{"formula": "rubidium titanium selenide RbTiSe₂", "case": "(001)-oriented slab, slab thickness of about 8 Å, surface indexed in the ordered cell", "xc": "SCAN+rVV10", "ionisation energy [eV]": 4.32}
{"formula": "cubic Mg₂NiAg intermetallic", "sg": "Fm-3m", "xc": "EAM (force field)", "remark": "without LO-TO splitting", "ω_max(Γ) [cm-1]": 263}
{"formula": "orthorhombic strontium gallium oxide SrGa₂O₄", "sg": "Ama2", "case": "neutral interstitial O, 42-site supercell", "xc": "TASK", "M_tot per cell [Bohr magnetons]": 2, "largest on-site spin moment [Bohr magnetons]": 1.248}
{"formula": "monoclinic Cd₈S₂Se₃Te₅Zn₂", "sg": "C2", "xc": "r2SCAN", "enthalpy of formation [eV/atom]": -0.65}
{"formula": "monoclinic rubidium iridium oxide Rb₄IrO₄", "sg": "C2/m", "case": "neutral missing Ir atom, 36-site supercell", "xc": "PBEsol", "M_tot per cell [Bohr magnetons]": 9, "largest on-site spin moment [Bohr magnetons]": 0.953}
{"formula": "ZnNbF6", "sg": "P312", "case": "neutral F vacancy, 24-atom cell, from the pure elements", "xc": "r2SCAN", "E_form [eV]": 4.59}
{"formula": "orthorhombic zirconium nickel silicide Zr₃Ni₄Si₄", "sg": "Immm", "case": "neutral interstitial Si, 33-site supercell", "xc": "HISS", "DOS within ~0.4 eV of E_F [states/eV per atom]": 0.270}
{"formula": "tetragonal RuRhCo intermetallic", "sg": "I4mm", "case": "(1 1 0) facet, d_slab = 9.3 Å", "xc": "BEEF-vdW", "remark": "doubtful", "workfunction [eV]": 5.12}
{"formula": "monoclinic Ca₂Pt₂GaSn₃ intermetallic", "sg": "Cm", "case": "neutral missing Ga atom, pure-element reservoirs, 32-atom supercell", "xc": "HSE06", "remark": "doubtful: it includes the strain energy of another functional's geometry", "E_form [eV]": 1.11}
{"formula": "rhombohedral O₃SiSn", "sg": "R-3", "case": "neutral interstitial Sn, 30-site supercell", "xc": "DD-RSH-CAM", "theoretical ε(lowest unoccupied) − ε(highest occupied) [eV]": 1.695}
{"formula": "Zr2Al3", "sg": "Fdd2", "case": "Ti substituting for Zr, 1 in 12", "xc": "r2SCAN", "substitution energy E_sub [eV]": 0.58}
{"formula": "triclinic CsS₂SeTi(1 0 0) surface", "sg": "P-1", "case": "d_slab = 16.1 Å", "xc": "AM05", "E_vac − E_CBM [eV]": 3.85}
{"formula": "monoclinic niobium boride Nb₃B₄", "sg": "C2/m", "case": "substitutional Cl on the B site (9-fold site), sublattice concentration 1/20", "xc": "r2SCAN", "a [angstrom]": 4.584, "b lattice parameter [angstrom]": 14.39, "c lattice constant [angstrom]": 3.176, "average distance from the dopant site to its 2 nearest neighbors [angstrom]": 2.280, "volume change per atom [%]": 3.228}
{"formula": "monoclinic Co₂Pt₅Ni₃ intermetallic", "sg": "C2/m", "case": "(1 0 0) facet, d_slab = 4.1 Å", "xc": "PBEsol", "DOS within ~0.2 eV of E_F [states/eV per atom]": 1.462, "degree of spin polarisation around E_F [%]": -68.18, "largest on-site spin moment [Bohr magnetons]": 2.103}
{"formula": "CuBiSeTe", "case": "neutral Se-on-Cu antisite in a sheet, 32-atom cell, from the pure elements", "xc": "PBEsol", "E_form [eV]": 1.27}
{"formula": "tetragonal vanadium tungsten boride VW₂B₂", "sg": "P4/mbm", "case": "substitutional Sn on the vanadium site, sublattice concentration 1/6", "xc": "SOGGA11", "remark": "doubtful: it includes the strain energy of another functional's geometry", "substitution energy E_sub [eV]": 4.03}